Calculated properties

Sr4CaO5 [#87], (0 0 1) facet, 5.1 Å film; N12-SX; theoretical smallest direct gap 3.101 eV
Rh2O3(II), (1 0 0) facet, 3.6 Å film; rev-vdW-DF2 (remark: doubtful: the gap is so narrow that the bands may be crossed or inverted); theoretical smallest direct gap 0.108 eV [experiment: bulk Rh2O3 (III, Pbca): band gap 1.2 eV]
Zn5S2Te3 [#119], (1 0 0) facet, 6.2 Å film; HSE06 hybrid DFT (remark: doubtful: the cells may differ in a second way, such as a distortion that only some of them made, so their differences needn't come from the stated change); theoretical smallest direct gap 2.275 eV
KZnSb [P-6m2], (11-20) surface, 11.2 Å film; HSE06 hybrid DFT; theoretical smallest direct gap 1.230 eV
corundum-type In2O3; DFT (PBEsol); theoretical smallest direct gap 1.142 eV [experiment: In2O3 (cubic, Ia-3): band gap 2.8 eV (direct)]
Cu2HgGeSe2Te2 [#42]; HSE12 (remark: doubtful); theoretical smallest direct gap 0.574 eV
ZnSe [R3m]; HSE06 hybrid DFT; theoretical smallest direct gap 2.476 eV [experiment: ZnSe (zincblende, F-43m): band gap 2.71 eV (300 K)]
Zr2TiSn2Se10 [#12], 2D sheet, 1 layer; HSE06+D3; theoretical smallest direct gap 1.168 eV